First-principles data

| Compound | Case | Method | Result |
|---|---|---|---|
| isolated Pd⁰–Tl⁰ atom pair | lowest electronic state found, positive if the Tl end is positive | scalar-relativistic r2SCAN | dipole moment (0.4 Å apart) 0.10 D; dipole moment (0.45 Å apart) -2.76 D; dipole moment (0.5 Å apart) -0.94 D; dipole moment (0.6 Å apart) 2.23 D; dipole moment (0.7 Å apart) 1.97 D; dipole moment (0.8 Å apart) 1.56 D |
| isolated Kr⁰–Tl⁰ atom pair | lowest electronic state found, positive if the Tl end is positive | scalar-relativistic r2SCAN | dipole moment (1.4 Å apart) -4.47 D; dipole moment (1.5 Å apart) -4.63 D; dipole moment (1.6 Å apart) -4.69 D; dipole moment (1.8 Å apart) -4.48 D; dipole moment (2 Å apart) -3.95 D; dipole moment (2.2 Å apart) -3.29 D |
| isolated Ti⁰–Sn⁰ atom pair | lowest electronic state found, positive if the Sn end is positive | scalar-relativistic r2SCAN | dipole moment (0.6 Å apart) -3.63 D; dipole moment (0.7 Å apart) -2.47 D; dipole moment (0.8 Å apart) -1.80 D; dipole moment (0.9 Å apart) -3.67 D; dipole moment (1 Å apart) -4.51 D; dipole moment (1.1 Å apart) -6.36 D |
| gaseous GaH2Br | - | PBE0-D3(BJ) | dipole moment 1.89 D; HOMO energy -8.02 eV; computed HOMO-LUMO gap 6.13 eV; zero-point energy 37.1 kJ/mol; standard entropy at 298 K 276 J/(mol K); harmonic wavenumber of the strongest infrared band 731 cm-1 |
| gaseous CoCl2(OH2) | - | PBE0-D3(BJ) | dipole moment 4.57 D; HOMO energy -7.90 eV; computed HOMO-LUMO gap 4.88 eV; zero-point energy 71.4 kJ/mol; standard entropy at 298 K 368 J/(mol K); harmonic wavenumber of the strongest infrared band 398 cm-1 |
| an isolated pair of neutral Co and Te atoms | lowest electronic state found, positive if the Te end is positive | scalar-relativistic r2SCAN | dipole moment (2.2 Å apart) -3.55 D |
| gaseous VF | name: vanadium monofluoride | ωB97M-V without VV10//ωB97X-D3(BJ) | dipole moment 3.41 D |
| gaseous SH(OEt) | name: ethoxohydridosulfur | ωB97M-V without VV10//ωB97X-D3(BJ) | dipole moment 1.74 D |
| gaseous SeCl | name: selenium monochloride | ωB97M-V without VV10//ωB97X-D3(BJ) | dipole moment 0.78 D |
| an isolated pair of neutral Cl and Zn atoms | lowest electronic state found, positive if the Zn end is positive | scalar-relativistic r2SCAN | dipole moment (1.8 Å apart) 1.05 D; dipole moment (2 Å apart) 1.92 D |
| gaseous [Mg(SH)2]2 | - | PBE0-D3(BJ) | dipole moment 1.26 D; HOMO energy -7.00 eV; computed HOMO-LUMO gap 5.39 eV; zero-point energy 98.8 kJ/mol; standard entropy at 298 K 462 J/(mol K); harmonic wavenumber of the strongest infrared band 512 cm-1 |
| gaseous Mo((CH3)3CN)2Cl2 | - | PBE0-D3(BJ) | dipole moment 4.66 D; HOMO energy -7.25 eV; computed HOMO-LUMO gap 5.04 eV; zero-point energy 673.1 kJ/mol; standard entropy at 298 K 565 J/(mol K) |